LDA run on Y/P co-substituted HfO2 (monoclinic, P21/c) with cation fractions of 6.25% and 6.25%, respectively, stress-free, one quasi-random Hf28Y2P2O64 cell (remark: not checked against measurements) finished: mean optical permittivity = 4.78
r²SCAN run on zinc-blende InP (space group F-43m), complex formed by P on the In site and Be incorporated on the In sublattice, charge 0, Cs symmetry, local vibrational mode: the highest of 13 found about its light atoms (remark: further local modes may be missing) finished: harmonic wavenumber = 476 cm-1, harmonic wavenumber (64-site cell, one k-point) = 472 cm-1
binary-encounter-Bethe (BEB) theory on Hartree-Fock orbitals with an ωB97M-V threshold run on gaseous Cu(acac)(C2Me2), name: (acetylacetonato)(2-butyne)copper (remark: not checked against measurements) finished: electron-impact ionization rate coefficient (Maxwellian electrons, kT = 2 eV) = 6.7e-16 m³/s, electron-impact ionization rate coefficient (Maxwellian electrons, kT = 3 eV) = 4.5e-15 m³/s, electron-impact ionization rate coefficient (Maxwellian electrons, kT = 5 eV) = 2.8e-14 m³/s, electron-impact ionization rate coefficient (Maxwellian electrons, kT = 10 eV) = 1.5e-13 m³/s
r2SCAN on r2SCAN+rVV10 geometries run on Ir(111) with one fcc-bound O atom per four top-layer Ir atoms (2×2 periodicity), C atom (bonded to 3 H and C; C-C 1.52 Å; one of 2 alike) of intact adsorbed tBuNH2, coverage 0.98 per nm² finished: Bader charge of C (ground state) = -0.04 e, Bader charge of C (with the core hole, counting its charge) = -1.12 e, adsorbate's gain of Bader electrons with the core hole (which overstates the charge transfer) = 0.26
HSE run on cubic In2O3, Be incorporated on the In sublattice, charge +1, spin 1, on the In site with 6 O at a mean 2.19 Å, about C1 symmetry, nucleus: In with 6 O at 2.14 to 2.32 Å, 2.24 Å from the atom with the most spin (remark: a lower, rearranged state exists) finished: net spin on the atom (in its Voronoi cell) = -0.005 electrons, net s spin on the atom (in its PAW sphere) = -0.003 electrons, net p spin on the atom (in its PAW sphere) = -0.005 electrons
HSE06 ΔSCF on r2SCAN geometries run on fluorite CaF2, complex formed by O incorporated on the F sublattice and La incorporated on the Ca sublattice, charge 0, atom: F with 3 Ca at 2.38 to 2.39 Å and 1 La at 2.45 Å, 2.5 Å from the defect (remark: such values missed their lab check, which had only other elements) finished: core-level F 1s binding-energy shift (relative to the perfect crystal) = 0.29 eV
r2SCAN+rVV10 run on wurtzite Zn0.67Mg0.33O doped with In (4.17% of cation sites), charge-compensated by cation vacancies (2.08% of cation sites), stress-free, one quasi-random Zn29Mg16In2O48 cell (remark: this method missed its lab check) finished: optical permittivity perpendicular to c = 3.68, optical permittivity along c = 3.75
r2SCAN+rVV10 run on otherwise clean InAs(110) surface, reaction C2H5* → H* + C2H4(g) (β-hydride elimination; the group's β H atom goes to a surface As atom that is three or more bonds from its site) at two bonded surface atoms (In-C2H5 and bare As), 1.57 nm² cell (remark: not checked against measurements) finished: desorption energy of the gaseous product = 0.53 eV
LAK on r2SCAN geometries run on amorphous InZnO_x (In/Zn = 1/3), Zn atom (bonded to 4 O; to 5 O without the defect; 2.27 Å from the defect) at interstitial H (charge -1; as a hydroxyl; nearest metals Zn at 2.3 Å, Zn at 2.4 Å, Zn at 2.5 Å, Zn at 2.5 Å and Zn at 2.5 Å) (remark: such values missed their lab check; a learned potential made the glass; it may ionize in a larger cell; metals trap two of the electrons, and in HSE06 such forms are almost never as stable as charge +1) finished: quadrupole coupling C_Q of ⁶⁷Zn = 21.5 MHz
r²SCAN run on Li-doped ZnSe (F-43m, 6.25% of Zn sites substituted, 1.4×10²¹ cm⁻³), periodic array of neutral dopants, at the undoped r2SCAN lattice, no spin-orbit coupling (remark: the same calculation in HSE06 missed its lab check) finished: computed change in the band gap on doping (between the host-like band edges) = 0.145 eV
r2SCAN on HSE06 geometries run on monoclinic ZrO2 (space group P21/c), Co incorporated on the Zr sublattice, charge -1, spin 2, about C1 symmetry, nucleus: Zr with 7 O at 2.05 to 2.29 Å, 3.82 Å from the atom with the most spin (remark: hardly checked against measurements for such a metal; the isotropic part is numerically unsure by about 3 MHz; the isotropic part lacks core polarization; in a test radical the isotropic part was over 25% off the all-electron value) finished: isotropic ⁹¹Zr hyperfine coupling a = -5.16 MHz
r²SCAN run on interfacial Ni at coincident Rh(111)/Ti(0001), one solute atom per 1.00 nm², matched at 16:13 surface cells, rotated by 13.9°, Ti strained by 1.6% and 1.6% (remark: not checked against measurements; an idealized interface, with no sites tried inside the Ti; a lower structure may exist; the conductor would break within itself first) finished: free-surface segregation energy from a substitutional site in bulk Rh (negative if bound) (solute on the Rh fracture surface) = -0.20 eV
harmonic transition-state theory on optB88-vdW//rev-vdW-DF2 run on reaction Rh(hfac)(CO)2* → Rh(CO)2* + hfac* on Rh(111) precovered with 7.6 O per nm², 1.57 nm² cell, hfac: hexafluoroacetylacetonate (remark: the same calculation in rev-vdW-DF2 missed its lab check on clean surfaces' barriers; the layer rearranges into a higher form than its reference, and a lower one may exist; the layer has a lower arrangement that the search missed; the barrier may be too high, as the path starts above the reactants' lowest state; the search may have missed a lower arrangement of the layer; may be too fast, as any rise to the separated fragments isn't counted) finished: log10 of the forward rate constant in s⁻¹ (200 °C) = -14.5, log10 of the forward rate constant in s⁻¹ (300 °C) = -9.7, log10 of the forward rate constant in s⁻¹ (400 °C) = -6.3
r2SCAN+rVV10 run on β-Si3N4(0001) with surface densities of 6.0 nm⁻² for NH2 and 6.0 nm⁻² for NH, band of the antisymmetric Si-C stretch of CH3 bonded to Si (mixed with the rock of CH3 bonded to Si; 2 modes per cell) at the reacting site after the step N-H* + SiMe3Cl → N-SiMe3* + HCl, 1.5 nm² cell (remark: not checked against measurements; the product may have lower forms; less sure, as it couples to atoms that were held) finished: infrared intensity (per cell, field normal to the surface) = 1.2 km/mol
GGA-PBEsol run on rock-salt MgO with 2 Ge for Mg and 2 Mg vacancies in 16 formula units, lowest arrangement found, stress-free, space group P4mm, pseudocubic axes a ≤ b ≤ c, single domain at 0 K and fixed strain (remark: the same calculation in r2SCAN+rVV10 missed its lab check; functionals disagree over twofold along one direction; functionals disagree on whether it's polar; r2SCAN+rVV10 misses the rise in permittivity seen in real (Be,Mg)O films) finished: mean static permittivity = 13.9, static permittivity along a = 22.8, static permittivity along b = 9.51, static permittivity along c = 9.51
r²SCAN run on amorphous In-Ga-Zn oxide (In:Ga:Zn = 1:3:6), Ga atom (bonded to 5 O; 3.02 Å from the defect) at an O vacancy holding two H (charge 0; as two H on metals; the missing O was bonded to 3 In and 1 Zn; nearest metals Zn at 2.3 Å, In at 2.3 Å, In at 2.4 Å, In at 2.5 Å and In at 3.0 Å) (remark: such values missed their lab check; a learned potential made the glass) finished: quadrupole coupling C_Q of ⁷¹Ga = -18.6 MHz, field-gradient asymmetry η = 0.78
HSE06 on r2SCAN+rVV10 geometries run on Ba/Ta co-substituted HfO2 (monoclinic, P21/c) with cation fractions of 3.12% and 6.25%, respectively, stress-free, one quasi-random Hf29Ta2BaO64 cell (remark: not checked against measurements) finished: highest filled level relative to the polar Pca21 phase's (aligned at the anions) = 0.04 eV, lowest empty level relative to the polar Pca21 phase's (aligned at the anions) = 0.03 eV
r2SCAN with a full core hole run on amorphous In-Ga-Zn oxide (In:Ga:Zn = 2:3:1), O atom (neighbours Ga at 1.83 Å (which has 4 O), Ga at 1.94 Å (5 O), Zn at 2.25 Å (5 O), In at 2.38 Å (6 O); 2.39 Å from the defect) at an O vacancy (charge +2; the missing O was bonded to 2 Ga and 1 Zn; nearest metals Zn at 1.6 Å, Ga at 2.4 Å, Ga at 2.7 Å, Zn at 3.5 Å and Ga at 3.5 Å), 1 eV broadening, energy scale calibrated to ZnO's measured peak (remark: not checked against measurements; a learned potential made the glass) finished: peak cross-section of the O K-edge absorption (1st of 3 peaks) = 1.12 Mb, peak cross-section of the O K-edge absorption (2nd of 3 peaks) = 0.85 Mb, peak cross-section of the O K-edge absorption (3rd of 3 peaks) = 0.40 Mb
optB88-vdW//rev-vdW-DF2 run on surface reaction MoF5_ads + Si_ads → MoF4_ads + SiF_ads on Si-terminated Mo5Si3(110) (remark: the same calculation in rev-vdW-DF2 missed its lab check; a much lower path may exist) finished: activation barrier from the separately adsorbed reactants = 1.20 eV
harmonic transition-state theory on rev-vdW-DF2 run on the reaction CO* → C* + O* on Si-terminated Mo3Si(110) precovered with 3.0 CO per nm², 1.35 nm² cell (remark: this method missed its lab check on clean surfaces' barriers; any barrier to entering the layer is left out) finished: log10 of the reaction probability per collision from the gas (300 °C, if the layer doesn't block it) = -5.6
r2SCAN on r2SCAN+rVV10 geometries run on amorphous SiO2 (OH/Si = 1/6, modeled as Si36O75H6), reaction Si-O + H2S → Si-SH + H-O of one molecule with one Si-O bond, at one 1.59 Å bond picked as typical, with the attacked Si bonded to 4 O, and the leaving O to 2 Si at an angle of 172° to the bond (remark: not checked against measurements; the glass is a bond-switching model) finished: energy of the molecule beside the bond before it reacts (relative to the free gas and the empty glass) = 0.60 eV
rev-vdW-DF2 run on dissociation of adsorbed HCOOH into adsorbed HCOO and H on PF3-precovered Ru(0001) (2.9 PF3 per nm²), 1.02 nm² cell (remark: not checked against measurements) finished: reaction energy (each species adsorbed separately) = -0.99 eV
r²SCAN run on ZrC (space group Fm-3m), in shear on (001) along [110], other stresses relaxed (remark: not checked against measurements) finished: engineering shear strain at the peak stress = 24.5 %
r2SCAN+rVV10 run on sphalerite-structure ZnO:(Na,B) with 4.17 at.% Na and 4.17 at.% B relative to all cations, stress-free, one quasi-random Zn44Na2B2O48 cell (remark: not checked against measurements) finished: energy relative to the wurtzite phase = 23.1 meV per formula unit
r2SCAN on HSE06 geometries run on monoclinic HfO2 (space group P21/c), Ca on Hf's site next to W on Hf's site, charge +1, spin 1/2, about C1 symmetry, nucleus: O with 2 Hf at 2.09 to 2.22 Å and 1 Ca at 2.27 Å, with the most spin (remark: this charge is never the stable one; in a test radical the isotropic part was over 25% off the all-electron value) finished: isotropic ¹⁷O hyperfine coupling a = -85.6 MHz, axial ¹⁷O hyperfine coupling b (A∥ = a + 2b) = -111 MHz
r2SCAN+rVV10 run on amorphous SiO2 with 4.1 OH/nm², band of the Si-O stretch of O bonded to Hf and Si (the lower in wavenumber of 2 such; one mode per cell) at the reacting site after the step (O)2Hf(NEtMe)2* + H2O → (O)2Hf(NEtMe)(OH)* + HNEtMe (earlier: Hf(NEtMe)4 binds at O-H and loses NEtMe as HNEtMe, then the grafted group loses NEtMe as HNEtMe to another O-H), 1.5 nm² cell (remark: one small patch, and a learned potential made the glass; the product may have lower forms) finished: mean length of the stretching bonds = 1.603 Å, Cartesian force constant between the bond's two atoms (along the bond) = 27.5 eV/Å²
r2SCAN molecular dynamics run on initially adsorbate-free Mo(110) slab with N added at an areal density of 4.8 nm⁻², recoil ejection of Mo from the surface, kick along the outward normal to the Mo atom, which has 10 Mo-Mo and 2 Mo-N bonds to the surface and lies 0.94 Å below the highest atom, 0.84 nm² cell at 0 K, one trajectory after a recoil of 10.45 eV finished: rise of the Mo (at 109.38 fs) = 3.54 Å, rise of the Mo (at 140.26 fs) = 4.02 Å, rise of the Mo (at 182.36 fs) = 4.50 Å, rise of the Mo (at 241.31 fs) = 5.01 Å
r2SCAN+rVV10 run on short-circuited TiN(111)/Hf0.5Zr0.5O2(001)/TiN(111) capacitor with a polar Pca2_1 film and Ti-terminated electrodes, 8 cation planes thick, ordered alloy, rock-salt TiN strained to fit the film, abrupt single-domain model, polarization counted from cubic fluorite, with V in place of all the outermost cations and 1/2 O added for each outermost cation at its top interface, polarized away from the top interface, planes counted from the interface that the polarization points away from (remark: not checked against measurements; some inner layers became distorted) finished: mean cation Bader charge in cation plane 1 = 1.76 e, mean cation Bader charge in cation plane 2 = 2.68 e, mean cation Bader charge in cation plane 3 = 2.67 e, mean cation Bader charge in cation plane 4 = 2.67 e, mean cation Bader charge in cation plane 5 = 2.67 e, mean cation Bader charge in cation plane 6 = 2.65 e
rev-vdW-DF2 run on the reaction CuI* → Cu* + I* on Al-terminated θ-CuAl2(001) precovered with 6.8 I per nm², 1.46 nm² cell (remark: this method missed its lab check on clean surfaces' barriers; the saddle has no imaginary mode on a rigid slab; the surface itself rearranges; the saddle is mainly another motion than the bond's breaking; a reactant or product has no intact minimum) finished: energy of the transition state relative to the gas-phase reactant = -1.96 eV, energy of the transition state less that on the clean surface, both relative to the gas = 0.91 eV
rev-vdW-DF2 run on Zn(C2H5)2* fragmentation step giving Zn(C2H5)* + C2H5* on an Pt(111) slab (remark: this method missed its lab check; it probably has a faster way to split; the saddle is mainly another motion than the bond's breaking) finished: activation barrier from the adsorbed reactant = 0.02 eV, energy of the transition state relative to the gas-phase reactant = -1.55 eV
r2SCAN+rVV10 run on SiH3NMe2 on the bare IrO2(110) surface, coverage 0.83 per nm², intact (remark: partly dissociated, with a bond stretched by over 18%; the thin slab distorts; at best metastable, as a reacted form is lower in r2SCAN+rVV10) finished: net Bader charge on the adsorbate = 0.70 e, work function change on adsorption = -0.98 eV
rev-vdW-DF2 run on single Ta-for-Nb substitution 3.3 Å under the terminating Si plane of NbSi2(10-12) finished: distance from Ta to the nearest Nb = 3.21 Å